{"formula": "(111)-oriented Ge slab with each top Ge atom singly terminated by H", "case": "recoil ejection of H from the surface, kick along the outward normal to the H atom, which has 1 H-Ge bond to the surface and is outermost, 1.25 nm² cell at 0 K", "xc": "r2SCAN meta-GGA", "interatomic distance in the H–Ge bond to the surface before momentum transfer [Å]": 1.55, "pre-recoil Bader charge QB of the H that receives the kick [e]": -0.28}